At the r2SCAN level, Ti2TaCo6Ge3 in I4/mmm shows a volume of 12.7 Å³/atom.
At the r2SCAN level, CsSrCl3 in Imma shows a volume of 35.7 Å³/atom.